Li2O2 (space group P-6m2); r2SCAN; ωLO,max: 715 cm^-1
Au3P11 (space group Cm), holes; HSE06 + SOC; maximum PF/τ at 600 K with a Seebeck coefficient of at least 100 μV/K in magnitude: 7.2 ×10¹⁰ W/(m K² s); maximum PF/τ at 900 K with a Seebeck coefficient of at least 100 μV/K in magnitude: 14 ×10¹⁰ W/(m K² s)
Ag6SbAsS6 (space group R3), holes; HSE06 + SOC; absolute Seebeck coefficient S(T = 900 K) at doping level N = 1e+18 cm⁻³: 564 uV/K; absolute Seebeck coefficient S(T = 900 K) at doping level N = 1e+19 cm⁻³: 367 uV/K; absolute Seebeck coefficient S(T = 900 K) at doping level N = 1e+20 cm⁻³: 181 uV/K; absolute Seebeck coefficient S(T = 900 K) at doping level N = 1e+21 cm⁻³: 47 uV/K
AgGa(SeO4)2 (space group C2/m); r2SCAN; ε∞: 3.31; phonon contribution to the static permittivity: 5.43; refractive index: 1.82; birefringence magnitude: 0.059; reflectance in the transparent region below the gap: 0.085; electronic polarisability: 16.6 Å³ per formula unit
BiRhO3 (space group R3c), at 600 K; r2SCAN; cubic anharmonicity of the forces at classical thermal amplitudes as a percentage of the harmonic term: 23; % of heat-carrying phonon scattering from 4ph processes: 9; percentage contribution of tunneling to thermal conductivity: 10
Bi2O(SO4)2 (space group P-1), electrons; r2SCAN + SOC (remark: The electrons are so heavy that they may hop rather than move in bands, which the calculation assumes); peak relaxation-time-normalized power factor at room temperature: 2.2 ×10¹⁰ W/(m K² s); peak relaxation-time-normalized power factor at 600 K: 2.2 ×10¹⁰ W/(m K² s); peak relaxation-time-normalized power factor at 900 K: 2.0 ×10¹⁰ W/(m K² s)
BiMgVO5 (space group P21/c), at 300 K; r2SCAN; cutoff frequency for 50% of the phonon heat transport in 100 nm grains: 49 cm^-1; cutoff frequency for 90% of the phonon heat transport in 100 nm grains: 240 cm^-1
BaNb4O6 (space group P4/mmm); r2SCAN; plasma energy ħω_p: 3.3 eV; root-mean-square Fermi velocity: 0.52 ×10⁶ m/s; N(EF) for both spins: 0.20 per eV per atom; EPC constant λ: 0.26; transport electron-phonon coupling constant: 0.30; phonon energy at which the cumulative transport electron-phonon coupling reaches half its total: 29 meV